HSE06 on r²SCAN geometries gives a Zn atom (bonded to 5 O; to 4 O without the defect; 3.74 Å from the defect) at an O vacancy (charge +2; the missing O was bonded to 3 In and 1 Zn; nearest metals In at 2.2 Å, In at 2.4 Å, Zn at 2.5 Å, In at 2.5 Å and Zn at 3.1 Å) in InGaZnO4 with an amorphous structure (remark: such values missed their lab check; a learned potential made the glass) a ⁶⁷Zn quadrupolar coupling constant C_Q of 15.2 MHz.